Calculated properties

MgCdCr4Se8 (F-43m) by GGA-PBEsol -> magnetic moment 0.86 μB/atom
MnFePdNi (Pmm2) by DFT-LDA -> magnetic moment 1.76 μB/atom
PtNi3 (C2/m), (100) facet, thickness t = 8.5 Å by r²SCAN -> magnetic moment 0.77 μB/atom
GdN (gadolinium mononitride), slab cut parallel to the (001) plane, ≈12-Å-thick layer by DFT-LDA -> magnetic moment 3.50 μB/atom
NiCoPd (P3m1) by GGA-PBE -> magnetic moment 0.95 μB/atom
CoAg (R-3m), (11-20) facet, thickness t = 5.3 Å by GGA-PBE -> magnetic moment 0.90 μB/atom
Cr2Se2Te (R3m), two-dimensional structure, layer number N = 1 by rev-vdW-DF2 -> magnetic moment 1.20 μB/atom
Mn2Sb (P4/nmm), (100) surface, 9.7 Å film by GGA-PBEsol (remark: not the ground state) -> magnetic moment 1.57 μB/atom
O3-potassium chromium disulfide by GGA-PBE -> magnetic moment 0.75 μB/atom
NiWO4 (nickel(II) tungstate) (P2/c) by PBE+U -> magnetic moment 0.33 μB/atom
rock-salt chromium mononitride (Fm-3m) by GGA-PBEsol (remark: not the ground state) -> magnetic moment 0.93 μB/atom
CoNiAl2 (P4/mmm), (110) facet, thickness t = 8.2 Å by DFT-LDA -> magnetic moment 0.00 μB/atom
ErTlSeTe (R3m) by r²SCAN -> magnetic moment 0.74 μB/atom
Mn2NbVO7 (Cm) by GGA-PBE -> magnetic moment 0.91 μB/atom
C2/c iron(II) metasilicate clinopyroxene, (001) facet, thickness t = 5.0 Å by PBE0 -> magnetic moment 0.80 μB/atom
MnP (manganese monophosphide), slab cut parallel to the (001) plane, ≈9-Å-thick layer by RPBE -> magnetic moment 0.92 μB/atom
MnFeNi2 (I-4m2) by GGA-PBEsol -> magnetic moment 1.86 μB/atom
Li2VO2F, (100) film, about 9 Å thick (on the ordered crystal's own axes), with Mn for the outermost V by DFT-LDA -> magnetic moment 0.33 μB/atom
TaFe (Pm-3m) by GGA-PBE -> magnetic moment 0.45 μB/atom
CaCu5-type YCo5 by revPBE -> magnetic moment 1.16 μB/atom [experiment: saturation moment per atom 1.37 μB (CaCu5 type, 1.4 K)]
HfVS4 (P2/m) by PBE+D3(BJ) -> magnetic moment 0.17 μB/atom
ThCr2Si2-type LaCo2P2 by GGA-PBEsol -> magnetic moment 0.17 μB/atom [experiment: saturation moment per atom 0.16 μB]
Fe2Co3Ga (P4/mmm), (110) surface, 4.0 Å film by GGA-PBEsol -> magnetic moment 1.56 μB/atom
Ag2Cr3Se6Te (P-62m) by rev-vdW-DF2 -> magnetic moment 0.16 μB/atom